Compound	Symmetry	System	Theory	Remark	Result
α-quartz SiO$_2$	-	Ir on the Si site (IrSi), spin magnetic moments of 2 and 1 μB in charge states -3 and -4, respectively	DFT (r2SCAN)	the spin is unsure; an unsure charge correction	mass-weighted atomic displacement between the relaxed -3 and -4 charge states 2.34 amu^½ Å; largest atom displacement on changing charge state, -3/-4 0.17 Å
m-HfO$_2$	-	Hf interstitial (Hf$_{\mathrm{i}}$), spin-polarized, total moment 1 μB at charge state +1 and 0 μB at charge state 0, not the lowest-energy structure but a metastable one at charge state 0	DD-r²SCAN	-	mass-weighted atomic displacement between the relaxed +1 and 0 charge states 2.51 amu^½ Å; largest atom displacement on changing charge state, +1/0 0.14 Å
β-Si$_3$N$_4$	P6$_3$/m	Au interstitial defect (Au$_{\mathrm{i}}$), spin magnetic moments of 0 and 1 μB in charge states +1 and 0, respectively	DD-r²SCAN	-	mass-weighted atomic displacement between the relaxed +1 and 0 charge states 1.35 amu^½ Å; largest atom displacement on changing charge state, +1/0 0.17 Å
Si	-	complex of a substitutional C impurity and a Cu interstitial defect (C$_{\mathrm{Si}}$–Cu$_{\mathrm{i}}$), spin magnetic moments of 0 and 1 μB in charge states +1 and 0, respectively	DFT (r2SCAN)	one charge is never the lowest (negative U); the pair isn't bound at some charges	mass-weighted atomic displacement between the relaxed +1 and 0 charge states 0.44 amu^½ Å; largest atom displacement on changing charge state, +1/0 0.03 Å